DFT results

Within r2SCAN on HSE06 geometries, F on N's site next to a vacancy of Ga in wurtzite GaN (P63mc) (charge 0, spin 1/2, about C1 symmetry, nucleus: N with 3 Ga at 1.92 to 1.93 Å, with the most spin) is found to have a quadrupole coupling eQVzz/h of ¹⁴N of 3.60 MHz and a net spin on the atom (in its Voronoi cell) of 0.779 electrons.
Within r2SCAN on HSE06 geometries, the vacancy–Al complex (Vac(N)–Al(Si)) in β-trisilicon tetranitride (P63/m) (charge -1, spin 1/2, on the N site with 3 Si at a mean 1.73 Å, about Cs symmetry, nucleus: N with 3 Si at 1.72 to 1.76 Å, 1.76 Å from the atom with the most spin, mean of 2 alike) is found to have a quadrupole coupling eQVzz/h of ¹⁴N of -2.23 MHz and a net spin on the atom (in its Voronoi cell) of 0.043 electrons.